First-principles data

third transition state in the aqueous cleavage of the In-O bond of In(OH)2(H2O)-OZn(OH)(H2O)2 (a cluster model of an oxide of In, Ga, Zn or Sn, such as IGZO or ITO) by HF with H3O⁺, 3 further explicit waters, etchant at 1 mol/L, its parts already together, a path on which the metal first binds the new group; at this point: In-O breaks
functional: B3LYP-D4/C-PCM
In–O distance to the leaving group: 3.147 Å
magnitude of the unstable-mode frequency: 108 cm⁻¹

gaseous In(OH)2, name: dihydroxoindium
functional: ωB97X-D3(BJ)
In–O interatomic distance (central atom to ligand): 1.999 Å
angle between two In–O bonds: 114 °